HgCr5Se8 [C2/m] by hybrid DFT (HSE06) → computed energy band gap 0.00 eV
Al₃Y₃Ge₂ [Cmcm, orthorhombic] by DFT (r2SCAN) → computed energy band gap 0.00 eV
Ba2(CN2)F2 [P-3m1] by GW (G₀W₀@r2SCAN) → computed energy band gap 5.89 eV
Y2Ti2O5Te2 [I4/mmm] by r2SCAN+rVV10 → computed energy band gap 0.00 eV